DFT results

| Formula | System | Functional | Average dynamical charge of Ca, Born (transverse) [e] | Average dynamical charge of Hf, Born (transverse) [e] | Average dynamical charge of Zr, Born (transverse) [e] | Average dynamical charge of O, Born (transverse) [e] |
|---|---|---|---|---|---|---|
| monoclinic P21/c Hf₀.₇₅Zr₀.₂₅O₂ with 3.12% cation-site Ca doping and 1.56% of O sites vacant for charge compensation | 0 GPa, Hf₂₃Zr₈CaO₆₃ quasirandom supercell, single configuration | r²SCAN+rVV10 | 2.53 | 5.13 | 5.19 | -2.57 |